DFT results

CH$_{3}$OH* → CH$_{2}$OH* + H* on Ru(10$\bar{1}$5) precovered with 8.9 CO/nm², 1.35 nm² cell / harmonic transition-state theory on rev-vdW-DF2 (remark: this method missed its lab check on clean surfaces' barriers; the barrier may be too high, as the path starts above the reactants' lowest state; the layer rearranges into a higher form than its reference, and a lower one may exist; the search may have missed a lower arrangement of the layer; any barrier to entering the layer is left out) / common logarithm of the reaction probability per surface collision from the gas phase at 300 °C, layer blocking not included: -2.5